* grain boundary diffusion of Cl along the Σ5 (210)[001] symmetric tilt grain boundary in fcc Ir: r2SCAN (remark: this method missed its lab check) migration barrier of the pair of substitutional Cl and a vacancy on Ir sites (along [001]) 2.11 eV, migration barrier of the pair of substitutional Cl and a vacancy on Ir sites (along [1-20]) 2.63 eV, migration barrier of the Cl interstitial or interstitialcy (along [001]) 0.88 eV, migration barrier of the Cl interstitial or interstitialcy (along [1-20]) 1.44 eV